Calculated properties

Within DFT-LDA, a neutral missing Au atom (next to 1 Au, 1 In and 6 Sn) in intermetallic AuCuInSn3 [P3m1, no. 156] (pure-element reservoirs, 36-atom supercell) (remark: doubtful: it includes the strain energy of another functional's geometry) is found to have an E_form of 1.06 eV. A neutral missing Si atom in Ti5GaSi2 (titanium gallium silicide) [I4/mcm, no. 140] (pure-element reservoirs, 32-atom supercell) was studied in GGA-PBEsol, where its E_form equals 3.42 eV. Within GGA-PBEsol, a neutral Cr self-interstitial in K2NaCrH6 (potassium sodium chromium hydride) [Fm-3m, no. 225] (pure-element reservoirs, 30-atom supercell) (remark: doubtful: the cell, or its vacuum, may be too small for this result) is found to have an E_form of 3.76 eV. Within r²SCAN, a neutral missing P atom (site 1 of 5) in In2Al6P5As3 [P3m1, no. 156] (pure-element reservoirs, 48-atom supercell) is found to have an E_form of 4.62 eV. A neutral N self-interstitial in La2NTe [Cccm, no. 66] (pure-element reservoirs, 32-atom supercell) was studied in r2SCAN+D3(BJ)-ATM (remark: doubtful: it includes the strain energy of another functional's geometry), where its E_form equals -2.96 eV. A neutral missing P atom (site 5 of 6) in In3GaAl2P6 (indium gallium aluminum phosphide) [Cm, no. 8] (pure-element reservoirs, 36-atom supercell) was studied in DFT-LDA (remark: doubtful: it includes the strain energy of another functional's geometry), where its E_form equals 2.82 eV. Within r²SCAN, a neutral B interstitial defect in intermetallic ScTi2Pt9 [P4/mmm, no. 123] (pure-element reservoirs, 24-atom supercell) is found to have an E_form of 1.03 eV. A neutral Mg-on-Zr antisite (site 2 of 2) in MgZr3 [Pmmn] (32-atom cell, Mg-rich) was studied in DFT-LDA (remark: doubtful: it includes the strain energy of another functional's geometry), where its E_form equals 0.54 eV.